BGGS [P1, No. 1]; r²SCANh; formation energy: -1.14 eV/atom
CrAsO3 [Pnma]; DFT-r2SCAN; formation energy: -1.70 eV/atom
Ra2PbPoO6 [C2/m, No. 12]; DFT-HSE06; formation energy: -1.66 eV/atom
NbI3Br [C2/m, No. 12]; r²SCAN+D4; formation energy: -0.71 eV/atom
tetrasodium orthosilicate [C2/c, No. 15]; DFT-r2SCAN; formation energy: -2.27 eV/atom [measured: Na4SiO4 (P-1): formation enthalpy = -507.25 kcal/mol (298 K, crystalline, from the elements)]
double perovskite La2CoIrO6; PBE+U; formation energy: -2.45 eV/atom
RbZn3Sb3 [Pm-3n, No. 223]; r²SCAN+rVV10; formation energy: -0.19 eV/atom
aluminium tantalate [Pnc2, No. 30]; DFT-r2SCAN; formation energy: -3.17 eV/atom